At the WC level, rocksalt titanium(IV) carbide [Fm-3m] shows a near-Fermi-level density of states (DOS, window half-width ≈ 0.4 eV) of 0.159 states/eV per atom.
According to DFT (PBE), gold [Im-3m] has a near-Fermi-level density of states (DOS, window half-width ≈ 0.4 eV) of 0.304 states/eV per atom.
According to DFT (r2SCAN), LiCa3 [Pm-3m] has a near-Fermi-level density of states (DOS, window half-width ≈ 0.4 eV) of 0.941 states/eV per atom.
According to DFT (PBEsol), TiNbC2 [P4/mmm] has a near-Fermi-level density of states (DOS, window half-width ≈ 0.4 eV) of 0.314 states/eV per atom, a G_H of 210.9 GPa, an E_Hill of 511.4 GPa, a maximum phonon frequency at Γ (simulation cell) of 619.1 cm^-1, a ΔH_mix relative to TiC (Fm-3m) and NbC (Fm-3m) of -31.23 meV atom⁻¹ and a Hill-averaged Poisson ratio of 0.212.
According to LDA (VWN), Y3Ag2Ir [P-3m1] has a near-Fermi-level density of states (DOS, window half-width ≈ 0.4 eV) of 0.645 states/eV per atom.
At the DFT (PBEsol) level, L10 CuPd (remark: doubtful) shows a near-Fermi-level density of states (DOS, window half-width ≈ 0.4 eV) of 0.647 states/eV per atom.
At the DFT (PBE) level, hcp elemental lithium shows a near-Fermi-level density of states (DOS, window half-width ≈ 0.4 eV) of 0.482 states/eV per atom.
According to DFT-LDA, TiRe [Pm-3m] has a near-Fermi-level density of states (DOS, window half-width ≈ 0.4 eV) of 0.825 states/eV per atom.
At the DFT (PBE) level, ZrTiC2 [P4/mmm] shows a near-Fermi-level density of states (DOS, window half-width ≈ 0.4 eV) of 0.170 states/eV per atom and a ΔH_mix relative to ZrC (Fm-3m) and TiC (Fm-3m) of 87.19 meV atom⁻¹.
According to DFT-LDA, Sc2SeN [P4/mmm] (remark: doubtful) has a near-Fermi-level density of states (DOS, window half-width ≈ 0.4 eV) of 0.301 states/eV per atom.
According to DFT (PBE), AuAlGa [F-43m] has a near-Fermi-level density of states (DOS, window half-width ≈ 0.4 eV) of 0.307 states/eV per atom and a ΔH_mix relative to AuGa2 (Fm-3m) and AuAl2 (Fm-3m) of 16.44 meV atom⁻¹.
At the DFT-LDA level, Zn4Te3O [P-43m] (remark: doubtful) shows a near-Fermi-level density of states (DOS, window half-width ≈ 0.4 eV) of 0.161 states/eV per atom.
At the DFT (PBEsol) level, LaYSn6 [Fm-3m] shows a near-Fermi-level density of states (DOS, window half-width ≈ 0.4 eV) of 0.555 states/eV per atom, a maximum phonon frequency at Γ (simulation cell) of 158.0 cm^-1 and a ΔH_mix relative to LaSn3 (Pm-3m) and YSn3 (Pm-3m) of 4.063 meV atom⁻¹.
At the SCAN level, AlB2-type tantalum diboride [P6/mmm] (remark: doubtful) shows a near-Fermi-level density of states (DOS, window half-width ≈ 0.4 eV) of 0.295 states/eV per atom.
At the DFT (PBEsol) level, Mg4AgAu3 [Im-3m] shows a near-Fermi-level density of states (DOS, window half-width ≈ 0.4 eV) of 0.286 states/eV per atom, a maximum phonon frequency at Γ (simulation cell) of 264.0 cm^-1 and a ΔH_mix relative to MgAg (Pm-3m) and MgAu (Pm-3m) of -5.329 meV atom⁻¹.
According to optB88-vdW, LaPd2Pb [P4/mmm] has a near-Fermi-level density of states (DOS, window half-width ≈ 0.4 eV) of 0.580 states/eV per atom and a maximum phonon frequency at Γ (simulation cell) of 119.6 cm^-1.
According to DFT (PBE), TaTiAl2 [P4/mmm] (1 + 1 superlattice) has a near-Fermi-level density of states (DOS, window half-width ≈ 0.4 eV) of 0.672 states/eV per atom.
According to DFT (r2SCAN), ZrOs2 [P63/mmc] has a near-Fermi-level density of states (DOS, window half-width ≈ 0.4 eV) of 0.838 states/eV per atom.
According to DFT (PBE), Mg7Zn [P-6m2] has a near-Fermi-level density of states (DOS, window half-width ≈ 0.4 eV) of 0.321 states/eV per atom.
According to LAK, rocksalt zirconium(IV) carbide has a near-Fermi-level density of states (DOS, window half-width ≈ 0.4 eV) of 0.125 states/eV per atom.
At the rev-vdW-DF2 level, rock-salt HfC [Fm-3m] shows a near-Fermi-level density of states (DOS, window half-width ≈ 0.4 eV) of 0.146 states/eV per atom.
According to DFT-LDA, Ti3RuOs2 [P-3m1] has a near-Fermi-level density of states (DOS, window half-width ≈ 0.4 eV) of 0.246 states/eV per atom, a G_H of 133.9 GPa, an E_Hill of 344.8 GPa, a maximum phonon frequency at Γ (simulation cell) of 304.9 cm^-1, a ΔH_mix relative to TiOs (Pm-3m) and TiRu (Pm-3m) of -0.525 meV atom⁻¹ and a Hill-averaged Poisson ratio of 0.288.
According to DFT-LDA, L12 scandium trialuminide has a near-Fermi-level density of states (DOS, window half-width ≈ 0.4 eV) of 0.316 states/eV per atom.
At the DFT-LDA level, Ca3Tl2Cd [P-3m1] shows a near-Fermi-level density of states (DOS, window half-width ≈ 0.4 eV) of 0.519 states/eV per atom, a G_H of 24.16 GPa, an E_Hill of 61.10 GPa, a maximum phonon frequency at Γ (simulation cell) of 176.0 cm^-1, a ΔH_mix relative to CaTl (Pm-3m) and CaCd (Pm-3m) of -8.543 meV atom⁻¹ and a Hill-averaged Poisson ratio of 0.265.